Calculated properties

A Si dangling bond (backed by three Si, a centre of the Pb family) near the interface of SiO$_{2}$ on strained Si$_{0.75}$Ge$_{0.25}$(110), lattice-matched in-plane to Si (0.9 Å into the Si0.75Ge0.25 from interface 1, total charge 0, reaction: Si• + H2 → Si-H + H) was studied in HISS (remark: one path at one site in one model; the released atom ends up bonded, not free; the reactants have a lower arrangement; the same calculation in HSE06 missed its lab check), where its energy of the initial state relative to the neutral dangling bond alone and H2 in the gas equals 0.27 eV.
a Ga dangling bond (backed by three N) near the interface of Si3N4 on the polar faces of GaN (0.6 Å into the GaN from interface 1, the Ga face, (0001), of GaN against Si3N4, total charge 0, reaction: Ga• + H2 → Ga-H + H) was studied in LC-ωPBE (remark: one path at one site in one model; the released atom ends up bonded, not free; not checked against measurements), where its energy of the initial state relative to the neutral dangling bond alone and H2 in the gas equals 0.71 eV, its energy of the transition state relative to the neutral dangling bond alone and H2 in the gas equals 1.31 eV, its energy of the final state relative to the neutral dangling bond alone and H2 in the gas equals -0.02 eV and its reaction energy from separated reactants to separated products equals 1.01 eV.
the •Si≡Si3 defect near the Al$_{2}$O$_{3}$/Si(001) interface (0.9 Å into the Si from interface 1, the upper (001) face of Si against Al2O3, total charge 0, reaction: Si• + H2 → Si-H + H) was studied in RPBE (remark: one path at one site in one model; the bonds that change differ from those named; the released atom ends up bonded, not free; the same calculation in HSE06 missed its lab check), where its energy of the initial state relative to the neutral dangling bond alone and H2 in the gas equals 0.68 eV, its energy of the transition state relative to the neutral dangling bond alone and H2 in the gas equals 1.60 eV, its energy of the final state relative to the neutral dangling bond alone and H2 in the gas equals 0.28 eV and its reaction energy from separated reactants to separated products equals 1.69 eV.
a C dangling bond (backed by three C) near the interface of SiO2 on diamond(111) (0.7 Å into the diamond from interface 1, total charge 0, reaction: C• + H2 → C-H + H) was studied in hybrid DFT (HSE06) (remark: one path at one site in one model; not checked against measurements), where its energy of the initial state relative to the neutral dangling bond alone and H2 in the gas equals 0.08 eV, its energy of the transition state relative to the neutral dangling bond alone and H2 in the gas equals 0.67 eV, its energy of the final state relative to the neutral dangling bond alone and H2 in the gas equals 0.10 eV and its reaction energy from separated reactants to separated products equals 0.04 eV.
A Si dangling bond (backed by three Si, a model of the Pb1 centre) near the interface of Si4O5N2 on Si(001) (1.0 Å into the Si from interface 2, total charge 0, reaction: Si• + H2 → Si-H + H) was studied in RPBE (remark: one path at one site in one model; the released atom ends up bonded, not free; the same calculation in HSE06 missed its lab check), where its energy of the initial state relative to the neutral dangling bond alone and H2 in the gas equals 0.70 eV, its energy of the transition state relative to the neutral dangling bond alone and H2 in the gas equals 1.56 eV, its energy of the final state relative to the neutral dangling bond alone and H2 in the gas equals 1.11 eV and its reaction energy from separated reactants to separated products equals 1.47 eV.
a Si dangling bond (backed by three O) near the interface of SiO2 on Si(001) (model 4) (3.3 Å into the amorphous SiO2 from interface 1, total charge 0, reaction: Si• + H2 → Si-H + H) was studied in r2SCAN+rVV10 (remark: one path at one site in one model; the same calculation in HSE06 missed its lab check), where its energy of the initial state relative to the neutral dangling bond alone and H2 in the gas equals -0.02 eV, its energy of the transition state relative to the neutral dangling bond alone and H2 in the gas equals 0.49 eV and its reaction energy from separated reactants to separated products equals 0.41 eV.
an unsaturated bond on Si coordinated by two Si atoms and one O atom close to where the HfO$_{2}$/SiO$_{2}$ film meets the Si(001) surface (model 2) (0.5 Å into the Si from interface 1, the upper (001) face of Si against SiO2, total charge 0, reaction: Si• + H2 → Si-H + H) was studied in DFT (r2SCAN) (remark: one path at one site in one model; the released atom ends up bonded, not free; the same calculation in HSE06 missed its lab check), where its energy of the initial state relative to the neutral dangling bond alone and H2 in the gas equals -0.05 eV, its energy of the transition state relative to the neutral dangling bond alone and H2 in the gas equals 0.74 eV, its energy of the final state relative to the neutral dangling bond alone and H2 in the gas equals -1.07 eV and its reaction energy from separated reactants to separated products equals 1.01 eV.
a Ge dangling bond (backed by two Ge and one Si) near the interface of SiO2 on relaxed Si0.25Ge0.75(001) (0.5 Å into the Si0.25Ge0.75 from interface 2, total charge 0, reaction: Ge• + H2 → Ge-H + H) was studied in r2SCAN+rVV10 (remark: one path at one site in one model; the released atom ends up bonded, not free; the reactants have a lower arrangement; the same calculation in HSE06 missed its lab check), where its energy of the initial state relative to the neutral dangling bond alone and H2 in the gas equals 0.58 eV.
a Si dangling bond backed by two Si and one Ge near the interface of the HfO$_{2}$/SiO$_{2}$ stack on Si$_{0.75}$Ge$_{0.25}$(001) strained to Si (0.4 Å into the Si0.75Ge0.25 from interface 1, the upper (001) face of Si0.75Ge0.25 against SiO2, total charge 0, reaction: Si• + H2 → Si-H + H) was studied in r2SCAN+rVV10 (remark: one path at one site in one model; the released atom ends up bonded, not free; the same calculation in HSE06 missed its lab check), where its energy of the initial state relative to the neutral dangling bond alone and H2 in the gas equals -0.35 eV and its reaction energy from separated reactants to separated products equals 1.18 eV.
a Ga dangling bond (backed by three As) near the interface of HfO2 on GaAs(110) (1.0 Å into the GaAs from interface 1, the upper (110) face of GaAs against HfO2, total charge 0, reaction: Ga• + H2 → Ga-H + H) was studied in RPBE (remark: one path at one site in one model; the H2 is bound to the site; the released atom ends up bonded, not free; not checked against measurements), where its energy of the initial state relative to the neutral dangling bond alone and H2 in the gas equals 0.73 eV, its energy of the transition state relative to the neutral dangling bond alone and H2 in the gas equals 1.43 eV and its reaction energy from separated reactants to separated products equals 1.73 eV.
a carbon dangling bond back-bonded to three silicon atoms near the interface of SiO$_{2}$ on the polar basal faces of 4H-SiC (model #4) (0.8 Å into the 4H-SiC from interface 2, the C face, (000-1), of 4H-SiC against SiO2, total charge 0, reaction: C• + H2 → C-H + H) was studied in LC-ωPBE (remark: one path at one site in one model; the same calculation in HSE06 missed its lab check), where its energy of the initial state relative to the neutral dangling bond alone and H2 in the gas equals 0.34 eV, its energy of the transition state relative to the neutral dangling bond alone and H2 in the gas equals 0.98 eV, its energy of the final state relative to the neutral dangling bond alone and H2 in the gas equals 0.23 eV and its reaction energy from separated reactants to separated products equals 0.04 eV.
Within RPBE, the •Ge≡Ge3 defect near the HfO$_{2}$/Ge(001) interface (0.7 Å into the Ge from interface 2, the lower (001) face of Ge against HfO2, total charge 0, reaction: Ge• + H2 → Ge-H + H) (remark: one path at one site in one model; the released atom ends up bonded, not free; an end point may not be fully relaxed; not checked against measurements) is found to have an energy of the initial state relative to the neutral dangling bond alone and H2 in the gas of 0.87 eV and a reaction energy from separated reactants to separated products of 1.73 eV.